Relaxed structures from a DFT study of CCHCHO adsorbed on Pt(111)

They can include metastable forms and reference structures, such as a clean host or a free molecule. Learned potentials proposed many of the starting structures, and made any amorphous part.

A slab (C3H2OPt76), relaxed in rev-vdW-DF2 with the first 38 atoms held:
82
Lattice="12.1874 0 0 -6.0937 10.5546 0 0 0 25" pbc="T T F"
Pt 0 0 6
Pt 4.811 0.555 6
Pt 9.622 1.111 6
Pt 2.245 1.667 6
Pt 7.056 2.222 6
Pt -0.321 2.777 6
Pt 4.49 3.333 6
Pt 9.301 3.889 6
Pt 1.924 4.444 6
Pt 6.735 5 6
Pt -0.641 5.555 6
Pt 4.169 6.111 6
Pt -3.207 6.666 6
Pt 1.604 7.222 6
Pt 6.414 7.777 6
Pt -0.962 8.333 6
Pt 3.849 8.888 6
Pt -3.528 9.444 6
Pt 1.283 9.999 6
Pt 3.207 0.37 8.283
Pt 8.018 0.926 8.283
Pt 0.641 1.481 8.283
Pt 5.452 2.037 8.283
Pt 10.263 2.592 8.283
Pt 2.886 3.148 8.283
Pt 7.697 3.703 8.283
Pt 0.321 4.259 8.283
Pt 5.132 4.814 8.283
Pt -2.245 5.37 8.283
Pt 2.566 5.925 8.283
Pt 7.377 6.481 8.283
Pt 0 7.036 8.283
Pt 4.811 7.592 8.283
Pt -2.566 8.147 8.283
Pt 2.245 8.703 8.283
Pt -5.132 9.258 8.283
Pt -0.321 9.814 8.283
Pt 4.49 10.369 8.283
Pt 1.597 0.192 10.529
Pt 11.219 1.308 10.536
Pt 3.85 1.862 10.534
Pt 1.277 2.975 10.533
Pt 3.526 4.641 10.539
Pt 0.947 5.751 10.523
Pt 3.2 7.42 10.529
Pt 0.631 8.538 10.531
Pt 5.446 9.079 10.525
Pt -1.923 9.65 10.539
Pt 2.88 10.197 10.537
Pt 6.424 0.779 10.575
Pt 8.652 2.417 10.564
Pt 6.106 3.519 10.572
Pt -1.301 4.078 10.554
Pt 8.334 5.178 10.581
Pt 5.773 6.279 10.581
Pt -1.634 6.86 10.576
Pt -4.165 7.949 10.572
Pt 0.007 0.043 12.834
Pt 4.806 0.585 12.844
Pt 9.652 1.086 12.829
Pt 2.25 1.694 12.828
Pt -0.283 2.782 12.837
Pt 4.433 3.356 12.817
Pt 1.907 4.475 12.836
Pt -0.609 5.572 12.83
Pt 1.567 7.25 12.827
Pt 6.358 7.891 12.828
Pt -0.959 8.379 12.829
Pt 3.819 8.921 12.842
Pt -3.537 9.502 12.821
Pt 1.276 10.011 12.838
Pt 9.418 3.888 12.902
Pt 6.566 5.184 12.905
Pt 4.062 6.184 12.851
Pt -3.194 6.7 12.903
Pt 7.038 2.187 12.978
C 7.744 3.786 13.914
C 7.217 4.598 14.972
O -3.437 6.491 15.028
H 6.426 4.17 15.596
C 7.911 5.725 15.559
H 7.665 5.953 16.613

A slab (C3H2OPt76), relaxed in rev-vdW-DF2 with the first 38 atoms held:
82
Lattice="12.1874 0 0 -6.0937 10.5546 0 0 0 25" pbc="T T F"
Pt 0 0 6
Pt 4.811 0.555 6
Pt 9.622 1.111 6
Pt 2.245 1.667 6
Pt 7.056 2.222 6
Pt -0.321 2.777 6
Pt 4.49 3.333 6
Pt 9.301 3.889 6
Pt 1.924 4.444 6
Pt 6.735 5 6
Pt -0.641 5.555 6
Pt 4.169 6.111 6
Pt -3.207 6.666 6
Pt 1.604 7.222 6
Pt 6.414 7.777 6
Pt -0.962 8.333 6
Pt 3.849 8.888 6
Pt -3.528 9.444 6
Pt 1.283 9.999 6
Pt 3.207 0.37 8.283
Pt 8.018 0.926 8.283
Pt 0.641 1.481 8.283
Pt 5.452 2.037 8.283
Pt 10.263 2.592 8.283
Pt 2.886 3.148 8.283
Pt 7.697 3.703 8.283
Pt 0.321 4.259 8.283
Pt 5.132 4.814 8.283
Pt -2.245 5.37 8.283
Pt 2.566 5.925 8.283
Pt 7.377 6.481 8.283
Pt 0 7.036 8.283
Pt 4.811 7.592 8.283
Pt -2.566 8.147 8.283
Pt 2.245 8.703 8.283
Pt -5.132 9.258 8.283
Pt -0.321 9.814 8.283
Pt 4.49 10.369 8.283
Pt 11.238 1.291 10.534
Pt -1.271 4.044 10.533
Pt 3.543 4.62 10.545
Pt 8.345 5.166 10.538
Pt 0.975 5.719 10.528
Pt 5.779 6.291 10.532
Pt -1.595 6.825 10.532
Pt 3.218 7.402 10.536
Pt -4.155 7.951 10.528
Pt 0.65 8.495 10.533
Pt 5.473 9.079 10.539
Pt 2.9 10.177 10.53
Pt 1.635 0.194 10.57
Pt 6.416 0.729 10.566
Pt 3.859 1.843 10.572
Pt 8.633 2.389 10.585
Pt 1.307 2.937 10.568
Pt 6.096 3.498 10.573
Pt -1.895 9.618 10.567
Pt 9.673 1.087 12.83
Pt 9.341 3.891 12.834
Pt 1.919 4.474 12.828
Pt 6.767 5.037 12.826
Pt -0.618 5.505 12.834
Pt 4.187 6.146 12.837
Pt -3.177 6.633 12.836
Pt 1.633 7.199 12.838
Pt 6.428 7.777 12.825
Pt -0.929 8.22 12.842
Pt 3.88 8.887 12.831
Pt -3.542 9.365 12.829
Pt 1.348 9.938 12.804
Pt -6.065 10.55 12.842
Pt 4.859 0.369 12.895
Pt 7.108 2.237 12.91
Pt -0.299 2.762 12.851
Pt 4.521 3.427 12.897
Pt 2.242 1.653 12.998
C 3.966 1.889 13.967
O 6.858 2.059 15.019
C 4.583 1.19 15.051
C 5.888 1.484 15.579
H 3.944 0.579 15.695
H 6.077 1.155 16.617

A slab (C3H2OPt76), relaxed in rev-vdW-DF2 with the first 38 atoms held:
82
Lattice="12.1874 0 0 -6.0937 10.5546 0 0 0 25" pbc="T T F"
Pt 0 0 6
Pt 4.811 0.555 6
Pt 9.622 1.111 6
Pt 2.245 1.667 6
Pt 7.056 2.222 6
Pt -0.321 2.777 6
Pt 4.49 3.333 6
Pt 9.301 3.889 6
Pt 1.924 4.444 6
Pt 6.735 5 6
Pt -0.641 5.555 6
Pt 4.169 6.111 6
Pt -3.207 6.666 6
Pt 1.604 7.222 6
Pt 6.414 7.777 6
Pt -0.962 8.333 6
Pt 3.849 8.888 6
Pt -3.528 9.444 6
Pt 1.283 9.999 6
Pt 3.207 0.37 8.283
Pt 8.018 0.926 8.283
Pt 0.641 1.481 8.283
Pt 5.452 2.037 8.283
Pt 10.263 2.592 8.283
Pt 2.886 3.148 8.283
Pt 7.697 3.703 8.283
Pt 0.321 4.259 8.283
Pt 5.132 4.814 8.283
Pt -2.245 5.37 8.283
Pt 2.566 5.925 8.283
Pt 7.377 6.481 8.283
Pt 0 7.036 8.283
Pt 4.811 7.592 8.283
Pt -2.566 8.147 8.283
Pt 2.245 8.703 8.283
Pt -5.132 9.258 8.283
Pt -0.321 9.814 8.283
Pt 4.49 10.369 8.283
Pt 1.617 0.182 10.538
Pt 6.441 0.732 10.532
Pt 11.237 1.288 10.533
Pt 3.866 1.858 10.532
Pt 8.677 2.393 10.538
Pt 1.3 2.967 10.536
Pt 6.112 3.518 10.539
Pt -1.274 4.072 10.533
Pt 8.345 5.185 10.54
Pt 0.98 5.739 10.537
Pt -1.592 6.853 10.532
Pt 0.661 8.515 10.539
Pt -1.912 9.625 10.529
Pt 3.553 4.649 10.565
Pt 5.776 6.302 10.581
Pt 3.228 7.405 10.567
Pt -4.186 7.96 10.597
Pt 5.456 9.06 10.581
Pt 2.918 10.155 10.57
Pt 0.05 0.049 12.813
Pt 4.859 0.577 12.826
Pt 9.651 1.121 12.842
Pt 2.288 1.682 12.831
Pt 7.094 2.215 12.837
Pt -0.298 2.781 12.828
Pt 4.52 3.326 12.834
Pt 9.342 3.88 12.833
Pt 1.932 4.43 12.835
Pt 6.79 4.961 12.831
Pt -0.606 5.54 12.829
Pt -3.102 6.644 12.839
Pt 1.576 7.219 12.829
Pt -0.924 8.35 12.837
Pt -3.424 9.498 12.843
Pt 1.293 10.018 12.844
Pt 4.144 6.037 12.937
Pt 6.637 7.818 12.94
Pt 3.815 8.943 12.96
C 4.819 7.573 13.976
C 5.8 7.692 14.993
H 6.247 5.524 15.101
H 5.897 8.629 15.552
C 6.404 6.504 15.659
O 7.034 6.561 16.689

A slab (C3H2OPt76), relaxed in rev-vdW-DF2 with the first 38 atoms held:
82
Lattice="12.1874 0 0 -6.0937 10.5546 0 0 0 25" pbc="T T F"
Pt 0 0 6
Pt 4.811 0.555 6
Pt 9.622 1.111 6
Pt 2.245 1.667 6
Pt 7.056 2.222 6
Pt -0.321 2.777 6
Pt 4.49 3.333 6
Pt 9.301 3.889 6
Pt 1.924 4.444 6
Pt 6.735 5 6
Pt -0.641 5.555 6
Pt 4.169 6.111 6
Pt -3.207 6.666 6
Pt 1.604 7.222 6
Pt 6.414 7.777 6
Pt -0.962 8.333 6
Pt 3.849 8.888 6
Pt -3.528 9.444 6
Pt 1.283 9.999 6
Pt 3.207 0.37 8.283
Pt 8.018 0.926 8.283
Pt 0.641 1.481 8.283
Pt 5.452 2.037 8.283
Pt 10.263 2.592 8.283
Pt 2.886 3.148 8.283
Pt 7.697 3.703 8.283
Pt 0.321 4.259 8.283
Pt 5.132 4.814 8.283
Pt -2.245 5.37 8.283
Pt 2.566 5.925 8.283
Pt 7.377 6.481 8.283
Pt 0 7.036 8.283
Pt 4.811 7.592 8.283
Pt -2.566 8.147 8.283
Pt 2.245 8.703 8.283
Pt -5.132 9.258 8.283
Pt -0.321 9.814 8.283
Pt 4.49 10.369 8.283
Pt 1.602 0.182 10.532
Pt 11.221 1.292 10.531
Pt 3.856 1.85 10.535
Pt 1.285 2.964 10.527
Pt 3.537 4.628 10.536
Pt 0.964 5.738 10.525
Pt -1.608 6.852 10.532
Pt 3.218 7.4 10.529
Pt -4.17 7.952 10.533
Pt 0.643 8.525 10.535
Pt 5.456 9.06 10.537
Pt -1.921 9.633 10.536
Pt 2.889 10.183 10.533
Pt 6.432 0.76 10.553
Pt 8.664 2.429 10.617
Pt 6.106 3.516 10.572
Pt -1.306 4.07 10.576
Pt 8.349 5.156 10.621
Pt 5.794 6.272 10.553
Pt 4.794 0.545 12.835
Pt 9.66 1.054 12.823
Pt 2.25 1.651 12.828
Pt -0.27 2.751 12.804
Pt 4.418 3.332 12.83
Pt 1.917 4.457 12.829
Pt -0.596 5.602 12.803
Pt 4.144 6.129 12.837
Pt -3.184 6.736 12.824
Pt 1.619 7.239 12.822
Pt 6.416 7.789 12.838
Pt -0.947 8.35 12.832
Pt 3.856 8.877 12.835
Pt -3.535 9.457 12.831
Pt 1.289 9.997 12.833
Pt -6.081 10.547 12.833
Pt 6.989 2.147 12.936
Pt 6.647 5.066 12.94
Pt 9.396 3.907 13.065
C 7.603 3.697 14.033
O -2.184 3.969 15.103
C 7.71 3.705 15.446
C 9.004 3.853 15.916
H 6.838 3.602 16.093
H 9.257 3.88 16.985

A slab (C3H2OPt76), relaxed in rev-vdW-DF2 with the first 38 atoms held:
82
Lattice="12.1874 0 0 -6.0937 10.5546 0 0 0 25" pbc="T T F"
Pt 0 0 6
Pt 4.811 0.555 6
Pt 9.622 1.111 6
Pt 2.245 1.667 6
Pt 7.056 2.222 6
Pt -0.321 2.777 6
Pt 4.49 3.333 6
Pt 9.301 3.889 6
Pt 1.924 4.444 6
Pt 6.735 5 6
Pt -0.641 5.555 6
Pt 4.169 6.111 6
Pt -3.207 6.666 6
Pt 1.604 7.222 6
Pt 6.414 7.777 6
Pt -0.962 8.333 6
Pt 3.849 8.888 6
Pt -3.528 9.444 6
Pt 1.283 9.999 6
Pt 3.207 0.37 8.283
Pt 8.018 0.926 8.283
Pt 0.641 1.481 8.283
Pt 5.452 2.037 8.283
Pt 10.263 2.592 8.283
Pt 2.886 3.148 8.283
Pt 7.697 3.703 8.283
Pt 0.321 4.259 8.283
Pt 5.132 4.814 8.283
Pt -2.245 5.37 8.283
Pt 2.566 5.925 8.283
Pt 7.377 6.481 8.283
Pt 0 7.036 8.283
Pt 4.811 7.592 8.283
Pt -2.566 8.147 8.283
Pt 2.245 8.703 8.283
Pt -5.132 9.258 8.283
Pt -0.321 9.814 8.283
Pt 4.49 10.369 8.283
Pt 1.603 0.187 10.533
Pt 6.422 0.746 10.537
Pt 3.853 1.857 10.527
Pt 6.103 3.523 10.54
Pt 3.529 4.627 10.528
Pt 5.775 6.294 10.533
Pt -1.605 6.838 10.548
Pt 3.199 7.401 10.537
Pt -4.171 7.962 10.529
Pt 0.634 8.514 10.541
Pt 5.448 9.071 10.528
Pt -1.924 9.629 10.535
Pt 2.886 10.182 10.527
Pt 11.232 1.312 10.578
Pt 8.671 2.421 10.557
Pt 1.267 2.962 10.579
Pt -1.261 4.047 10.634
Pt 8.354 5.179 10.55
Pt 0.946 5.736 10.556
Pt 4.819 0.57 12.829
Pt 9.591 1.068 12.814
Pt 2.289 1.658 12.81
Pt 7.038 2.228 12.84
Pt 4.499 3.339 12.834
Pt 1.985 4.473 12.814
Pt 6.706 5.027 12.843
Pt 4.173 6.132 12.832
Pt -3.247 6.735 12.826
Pt 1.62 7.248 12.838
Pt 6.404 7.775 12.835
Pt -0.971 8.38 12.841
Pt 3.857 8.89 12.831
Pt -3.526 9.462 12.832
Pt 1.274 10.008 12.829
Pt 6.104 10.52 12.81
Pt 9.201 3.911 12.925
Pt -0.622 5.673 12.925
Pt -0.288 2.748 13.064
C -1.362 4.198 14.043
O 0.072 2.25 15.114
C -1.299 4.112 15.454
C -0.524 3.062 15.922
H -1.818 4.819 16.101
H -0.375 2.864 16.993
